DFT results

Crystal, Space group, Case, Method, Remark, Result
Ca2MgRu2, No. 71, -, HSE06, -, V/N 21.9 Å³/atom
ScZrBi, No. 139, -1.5% biaxial strain in the (110) plane, PBEsol, -, V/N 22.8 Å³/atom
Cu3IrGa8, No. 221, -, r²SCAN, -, polycrystalline shear modulus in the Voigt-Reuss-Hill approximation 34.17 GPa; Hill Young's modulus EH 92.28 GPa; elastic constant C11 130.8 GPa; elastic constant C12 88.73 GPa; elastic constant C44 47.32 GPa; Poisson's ratio from the Hill-averaged bulk and shear moduli 0.350
ZrFeRhIn, No. 216, -, MACE-MPA-0 (machine-learned potential), -, lowest optical phonon frequency at Γ (imaginary shown as negative) 154.4 1/cm
CS2, No. 60, -, HSE06+D3(BJ), doubtful: it includes the strain energy of another functional's geometry, ΔHf 0.26 eV per atom
ordered Zn0.5Cd0.5InF3, No. 123, at 3 GPa, LDA, -, calculated smallest direct gap 2.777 eV
RbKCdTe, No. 216, -, LDA, -, bulk modulus B 19 GPa
MnPd8, No. 139, spins ferromagnetic, LDA, -, density of electronic states g(E) within roughly 0.4 eV on either side of the Fermi level 1.339 states/eV per atom; spin polarization near the Fermi level 17.70 %; maximum local spin moment 3.619 μ_B
HfZr2VN4, No. 5, -, r²SCAN, -, density of electronic states g(E) within roughly 0.4 eV on either side of the Fermi level 0.296 states/eV per atom; spin polarization near the Fermi level 7.10 %; maximum local spin moment 1.972 μ_B
La2Rh4PdAs3, P-4m2, -, r²SCAN, -, density of electronic states g(E) within roughly 0.2 eV on either side of the Fermi level 0.524 states/eV per atom
CrB, No. 63, -, rev-vdW-DF2, -, density of electronic states g(E) within roughly 0.2 eV on either side of the Fermi level 0.677 states/eV per atom; Fermi-surface average of vF 3.337 10⁵ m/s
NiAl2, No. 225, -, LDA, -, density of electronic states g(E) within roughly 0.2 eV on either side of the Fermi level 0.417 states/eV per atom; Fermi-surface average of vF 9.112 10⁵ m/s; polycrystalline shear modulus in the Voigt-Reuss-Hill approximation 57.71 GPa; Hill Young's modulus EH 150.8 GPa; elastic constant C11 212.1 GPa; elastic constant C12 89.21 GPa
Zr2Ti2B3, No. 12, -, r²SCAN, -, ΔHf -0.38 eV per atom
CdTaNi2, No. 123, -, RPA@r2SCAN, -, ΔHf -0.14 eV per atom
Sr3ScPt4, P4/mmm, -, LDA (VWN), doubtful, density of electronic states g(E) within roughly 0.2 eV on either side of the Fermi level 0.409 states/eV per atom
Sr4Al6O12S, No. 217, -, PBEsol, -, Poisson's ratio from the Hill-averaged bulk and shear moduli 0.353; longitudinal sound speed in the polycrystalline material 6.387 km s⁻¹; polycrystalline shear wave velocity 3.048 km s⁻¹; ΘD (elastic) 394.6 K